1. a-HfO2 (6.7 OH/nm²), GaCl3 adsorbed on a full inhibitor layer of (dimethylamino)trimethylsilane (bound by SiMe3(NMe2) + H* → SiC3H9* + C2H7N; 2.5 per nm²), less one molecule per cell,, lateral cell area: 1.19 nm²: r²SCAN+rVV10 (remark: not checked against measurements; one patch of a glass that a learned potential made) energy change on adsorption of the intact molecule (negative if bound) -2.01 eV